Co1 Pd1 Si2 in #4 (biaxial ε∥ = -1.5%, (001) plane) was studied in GGA-PBEsol, where its longest Pd bond length in the first coordination shell equals 2.887 angstrom and its (001) out-of-plane strain equals 2.176 %.
MnP-type PdGe in Pnma (+1% biaxial strain in the (010) plane) was studied in GGA-PBEsol, where its longest Pd bond length in the first coordination shell equals 2.981 angstrom and its (010) out-of-plane strain equals -1.666 %.
Within rVV10, O10 Pd1 Pt1 Se4 in #2 (ε_[001] = +1.6%, uniaxial) is found to have a longest Pd bond length in the first coordination shell of 2.065 angstrom and a ⟨ε⊥⟩ of -0.450 %.
Within GGA-PBEsol, Co4 Ni1 Pd3 in #38 is found to have a longest Pd bond length in the first coordination shell of 2.733 angstrom.
Within GGA-PBEsol, Ni2 Pd1 Pt1 in #12 (ε_[100] = +1%, uniaxial) is found to have a longest Pd bond length in the first coordination shell of 2.662 angstrom and a ⟨ε⊥⟩ of -0.276 %.
Within GGA-PBEsol, Pd1 Pt1 Si1 in #38 (biaxial ε∥ = +0.8%, (001) plane) is found to have a longest Pd bond length in the first coordination shell of 2.859 angstrom and a (001) out-of-plane strain of -1.086 %.
Within r²SCAN, Ge1 In1 Pd2 in #21 (at 5 GPa) is found to have a longest Pd bond length in the first coordination shell of 2.963 angstrom and a volume change of -4.186 %.
Within rev-vdW-DF2, Pd1 Pt1 S1 Se3 in #4 (ε_[010] = +1.5%, uniaxial) is found to have a longest Pd bond length in the first coordination shell of 2.470 angstrom and a ⟨ε⊥⟩ of -0.708 %.
Ba1 Bi1 Pd2 Sb1 in #25 (biaxial ε∥ = +1.2%, (001) plane) was studied in GGA-PBE, where its longest Pd bond length in the first coordination shell equals 2.836 angstrom and its (001) out-of-plane strain equals -1.346 %.
Pt3PdSi2 in Amm2 (+1% biaxial strain in the (010) plane) was studied in GGA-PBEsol, where its longest Pd bond length in the first coordination shell equals 2.875 angstrom and its (010) out-of-plane strain equals -1.399 %.
Within r²SCAN, Ge2 Ni1 Pd1 in #31 (biaxial ε∥ = +0.75%, (001) plane) is found to have a longest Pd bond length in the first coordination shell of 2.927 angstrom and a (001) out-of-plane strain of -0.840 %.
Within r²SCAN, Pd1 Pt1 Sn8 in #21 is found to have a longest Pd bond length in the first coordination shell of 2.821 angstrom.
Au1 Pd1 Sn8 in #21 was studied in LDA, where its longest Pd bond length in the first coordination shell equals 2.771 angstrom.
Within r²SCAN, Co1 Ni2 Pd1 Si8 in #8 (biaxial ε∥ = +1.6%, (001) plane) is found to have a longest Pd bond length in the first coordination shell of 2.506 angstrom and a (001) out-of-plane strain of -1.680 %.
Within GGA-PBEsol, PtPdAu2 in P2/m (+1.5% uniaxial strain along [100]) is found to have a longest Pd bond length in the first coordination shell of 2.845 angstrom and a ⟨ε⊥⟩ of -0.530 %.
Pt5PdGe2Si in Amm2 was studied in GGA-PBEsol, where its longest Pd bond length in the first coordination shell equals 2.900 angstrom.
Within GGA-PBEsol, Co8 Pd1 Ru1 in #10 (biaxial ε∥ = -1%, (010) plane) is found to have a longest Pd bond length in the first coordination shell of 2.567 angstrom and a (010) out-of-plane strain of 0.712 %.
Ni2 Pd1 Pt1 Si4 in #6 (ε_[010] = +0.75%, uniaxial) was studied in GGA-PBE, where its longest Pd bond length in the first coordination shell equals 2.824 angstrom and its ⟨ε⊥⟩ equals -0.279 %.
Pd1 Se1 Te1 in #12 (ε_[010] = -1.5%, uniaxial) was studied in GGA-PBE, where its longest Pd bond length in the first coordination shell equals 2.703 angstrom and its ⟨ε⊥⟩ equals 0.538 %.
Within GGA-PBEsol, Ni2 Pd1 in #71 (biaxial ε∥ = -2%, (010) plane) is found to have a longest Pd bond length in the first coordination shell of 2.568 angstrom and a (010) out-of-plane strain of 2.748 %.
Pd2GeSi in P21 (-2.4% biaxial strain in the (001) plane) was studied in GGA-PBEsol, where its longest Pd bond length in the first coordination shell equals 3.406 angstrom and its (001) out-of-plane strain equals 5.672 %.
Pd1 Pt3 in #65 (ε_[100] = +0.5%, uniaxial) was studied in GGA-PBEsol, where its longest Pd bond length in the first coordination shell equals 2.783 angstrom and its ⟨ε⊥⟩ equals -0.194 %.
Within GGA-PBEsol, Pt3PdSi4 in Pm (+1.2% biaxial strain in the (100) plane) is found to have a longest Pd bond length in the first coordination shell of 2.923 angstrom and a (100) out-of-plane strain of -1.084 %.
Ni1 Pd2 Pt1 Si4 in #6 (biaxial ε∥ = -2%, (001) plane) was studied in LDA, where its longest Pd bond length in the first coordination shell equals 2.843 angstrom and its (001) out-of-plane strain equals 2.387 %.
Within LDA, Pd1 Pt1 Si2 in #31 (ε_[100] = -2%, uniaxial) is found to have a longest Pd bond length in the first coordination shell of 2.883 angstrom and a ⟨ε⊥⟩ of 0.736 %.
Within r²SCAN, Ge1 Pd1 Pt3 Si3 in #6 (biaxial ε∥ = -0.5%, (010) plane) is found to have a longest Pd bond length in the first coordination shell of 2.990 angstrom and a (010) out-of-plane strain of 0.546 %.
Within GGA-PBE, Pd5 Zn5 Zr2 in #8 (biaxial ε∥ = +0.8%, (001) plane) is found to have a longest Pd bond length in the first coordination shell of 3.242 angstrom and a (001) out-of-plane strain of -1.004 %.
Ge1 Ni3 Pd1 Si3 in #6 (at 4 GPa) was studied in GGA-PBE, where its longest Pd bond length in the first coordination shell equals 2.783 angstrom and its volume change equals -2.454 %.
Within GGA-PBE, Pd2AuAg in C2/m (at 10 GPa) is found to have a longest Pd bond length in the first coordination shell of 2.807 angstrom and a volume change of -5.835 %.
Within GGA-PBEsol, Fe2 Mn1 Ni6 Pd3 in #6 (ε_[001] = +1.5%, uniaxial) is found to have a longest Pd bond length in the first coordination shell of 2.710 angstrom and a ⟨ε⊥⟩ of -0.480 %.
Within GGA-PBE, Bi1 Pd1 in #36 (biaxial ε∥ = -0.5%, (001) plane) is found to have a longest Pd bond length in the first coordination shell of 3.336 angstrom and a (001) out-of-plane strain of 0.617 %.
Cr1 O2 Pd1 in #12 (biaxial ε∥ = -2.25%, (010) plane) was studied in GGA-PBE, where its longest Pd bond length in the first coordination shell equals 1.987 angstrom and its (010) out-of-plane strain equals 2.050 %.